Calculated properties

1. K$_{2}$PtO$_{2}$ [No. 36]: r²SCAN (remark: without LO-TO splitting) ω$_{max}$(Γ) 546 cm⁻¹
2. TaRuAs [F-43m]: GW (G0W0 from r²SCAN) calculated smallest valence-to-conduction band gap at the same k-point 1.528 eV
3. Fe$_{3}$PdC [No. 221]: HISS minimum optical phonon frequency ω$_{min}$ at the Γ point (imaginary modes negative) 134.7 cm⁻¹
4. ordered Mg$_{0.5}$Zn$_{0.5}$Te [No. 26]: GGA-PBEsol minimum optical phonon frequency ω$_{min}$ at the Γ point (imaginary modes negative) 35.93 cm⁻¹, orientationally averaged electronic relative permittivity ε$_{r}$,∞ 7.041, static refractive index n(0) averaged over directions 2.654
5. CuAlSTe [No. 24]: LDA formation energy -0.55 eV/atom
6. Sc3InN4 [P4/mmm]: MACE-MPA-0 (machine-learned potential) average volume per atom 11.9 Å³ per atom
7. Sr$_{2}$PdH$_{4}$ [No. 139]: MACE-MPA-0 (machine-learned potential) (remark: without LO-TO splitting) ω$_{max}$(Γ) 1783 cm⁻¹
8. Ni$_{2}$Cl$_{5}$F$_{3}$ [No. 8]: GGA-PBEsol (remark: not the ground state) minimum optical phonon frequency ω$_{min}$ at the Γ point (imaginary modes negative) -163.9 cm⁻¹
9. CdHg$_{3}$ZnS$_{5}$ [No. 160], at p = 0.5 GPa: r²SCAN average volume per atom 24.4 Å³ per atom
10. V$_{3}$Ru [No. 225]: GGA-PBEsol N(E) within ~0.2 eV of E$_{F}$ 0.554 states/eV per atom, mean Fermi velocity ⟨v$_{F}$⟩ 4.963 10⁵ m/s, free-carrier plasma energy averaged over all directions 6.000 eV, bulk resistivity × MFP, directional mean 8.426 10⁻¹⁶ Ω m²
11. Zr$_{6}$PdSi$_{2}$ [No. 189]: rev-vdW-DF2 calculated band gap E$_{g}$ 0.00 eV
12. VW$_{2}$Mo$_{5}$ [No. 139]: PET-OMat-S (machine-learned potential) average volume per atom 15.6 Å³ per atom
13. BaCaZn2Ge2 [P-3m1]: BEEF-vdW formation energy -0.52 eV/atom
14. Pt$_{4}$Cu [No. 139]: GGA-PBEsol N(E) within ~0.2 eV of E$_{F}$ 1.542 states/eV per atom, Voigt–Reuss–Hill shear modulus 67.89 GPa, Young's modulus (Voigt–Reuss–Hill average) 187.4 GPa, elastic constant C$_{11}$ 388.9 GPa, elastic constant C$_{12}$ 188.7 GPa, elastic constant C$_{13}$ 225.2 GPa
15. YZr$_{4}$O$_{9}$ [No. 1], at p = 7.5 GPa: HSE N(E) within ~0.4 eV of E$_{F}$ 0.174 states/eV per atom
16. HfAuZn2 [Immm]: r²SCAN N(E) within ~0.4 eV of E$_{F}$ 0.447 states/eV per atom, Γ-point frequency of the computational cell's topmost phonon branch 202.6 cm⁻¹